First-principles data

| Formula | Symmetry | System | measured | Functional | Result |
|---|---|---|---|---|---|
| calcium metagermanate wollastonite | P-1, #2 | Ge-site Te (site 2 of 3), on 1 of 6 sublattice sites | - | DD-r2SCANH | calculated largest spacing between adjacent energy levels near the Fermi level 6.128 eV; calculated HOMO-LUMO gap 6.128 eV |
| Al4Ga2AsSb5 | Pmm2, #25 | - | - | HISS | calculated largest spacing between adjacent energy levels near the Fermi level 1.502 eV; calculated HOMO-LUMO gap 1.502 eV |
| Cs3TeO4F | P-43m, #215 | neutral F interstitial, periodic cell with 36 atoms | - | hybrid DFT (HSE06) | calculated largest spacing between adjacent energy levels near the Fermi level 2.986 eV; calculated HOMO-LUMO gap 2.986 eV; total magnetization of the cell 1 Bohr magnetons; largest local magnetic moment (spin contribution) 0.621 Bohr magnetons |
| beta-tricalcium dinitride | - | - | Ca3N2 (α, anti-bixbyite, Ia-3): band gap 1.55 eV | DFT (PBEsol) | calculated largest spacing between adjacent energy levels near the Fermi level 0.830 eV; calculated HOMO-LUMO gap 0.830 eV |
| Cd2MgS3 | Cm, #8 | neutral S vacancy (site 3 of 6), periodic cell with 36 atoms | - | DD-RSH-CAM | calculated largest spacing between adjacent energy levels near the Fermi level 3.748 eV; calculated HOMO-LUMO gap 3.748 eV |
| Ge4Si27As | Cm, #8 | - | - | r2SCAN+SOC | calculated largest spacing between adjacent energy levels near the Fermi level 0.387 eV; calculated HOMO-LUMO gap 0.000 eV |
| Ba4P2S | I41/amd, #141 | - | - | hybrid DFT (HSE06) | calculated largest spacing between adjacent energy levels near the Fermi level 1.760 eV; calculated HOMO-LUMO gap 1.760 eV |
| In4CuAg3Te8 | P-4, #81 | - | - | hybrid DFT (HSE06) | calculated largest spacing between adjacent energy levels near the Fermi level 0.979 eV; calculated HOMO-LUMO gap 0.979 eV |